First-principles data

- rocksalt barium sulphide (Fm3̄m, no. 225), point defect Sᵢ, in the growth limit that most favours this defect: r²SCAN+rVV10 with HSE06 band edges (remark: further charges may be stable) defect formation energy ΔH_D,q (q = +2, E_F = E_V) 0.33 eV, defect formation energy ΔH_D,q (q = +1, E_F = E_V) 0.89 eV, defect formation energy ΔH_D,q (q = 0, E_F = E_V) 1.36 eV, defect formation energy ΔH_D,q (q = -2, E_F = E_V) 6.94 eV
- Al2 Ba2 Ca1 P4 (C2/m, no. 12), point defect La_Ba, in the growth limit that most favours this defect: r²SCAN+rVV10 with HSE06 band edges defect formation energy ΔH_D,q (q = +1, E_F = E_V) -0.23 eV, defect formation energy ΔH_D,q (q = 0, E_F = E_V) 0.76 eV
- silicon carbide (P3m1, no. 156), point defect B_Si, 1b site (1/3, 2/3, 0.2), under the growth conditions most favorable for the defect: r²SCAN with HSE06 band edges (remark: further charges may be stable) defect formation energy ΔH_D,q (q = 0, E_F = E_V) 2.52 eV, defect formation energy ΔH_D,q (q = -1, E_F = E_V) 2.92 eV
- ordered Ga₀.₅Al₀.₅P (P4̄m2, no. 115), point defect O_P, in the growth limit that most favours this defect: r²SCAN with HSE06 band edges defect formation energy ΔH_D,q (q = +1, E_F = E_V) 1.34 eV, defect formation energy ΔH_D,q (q = -1, E_F = E_V) 4.35 eV, defect formation energy ΔH_D,q (q = -2, E_F = E_V) 7.16 eV
- Ag2 Cd1 S2 Se2 Si1 (C2, no. 5), point defect Hᵢ, in the growth limit that most favours this defect: r²SCAN with HSE06 band edges defect formation energy ΔH_D,q (q = +1, E_F = E_V) 0.53 eV, defect formation energy ΔH_D,q (q = -1, E_F = E_V) 3.03 eV
- rock-salt LaP (Fm-3m), V on La's site, in the growth that favours it most: r²SCAN+rVV10 with HSE06 band edges (remark: further charges may be stable) defect formation energy ΔH_D,q (q = +2, E_F = E_V) 2.51 eV, defect formation energy ΔH_D,q (q = +1, E_F = E_V) 2.56 eV
- C₁₆H₁₂K₂O₆ (P2₁/c, no. 14), point defect F_O, defect on 4e at 0.08, 0.66, 0.32, at the chemical potentials of the phases the host would decompose to: r²SCAN+rVV10 with HSE06 band edges defect formation energy ΔH_D,q (q = +1, E_F = E_V) -0.36 eV, defect formation energy ΔH_D,q (q = 0, E_F = E_V) 2.32 eV, defect formation energy ΔH_D,q (q = -1, E_F = E_V) 7.00 eV
- Bi1 Sb3 Se6 (P2₁/m, no. 11), point defect Sn_Bi, in the growth limit that most favours this defect: r²SCAN+rVV10 with HSE06 band edges defect formation energy ΔH_D,q (q = +1, E_F = E_V) 0.76 eV, defect formation energy ΔH_D,q (q = 0, E_F = E_V) 0.44 eV, defect formation energy ΔH_D,q (q = -1, E_F = E_V) 0.45 eV